Calculated properties

BaPd4O8 in R-3m | r2SCAN-L (remark: doubtful: a missing or small moment may come from starting with too little spin, or none) | density of states within about 0.4 eV of the Fermi level 0.830 states/eV per atom
CsRbAuBi in Ama2, at the lattice parameters of CsKAuBi | PBEsol (remark: doubtful) | mean electronic relative permittivity 8.537 | long-wavelength refractive index (mean over directions) 2.922
V3Pb in Cmcm, at the lattice parameters of Ti3Pb | r2SCAN (remark: without LO-TO splitting) | top optical phonon 274 cm-1
TiWSSe3 in P3m1 | RPA@r2SCAN | energy of formation -0.92 eV/atom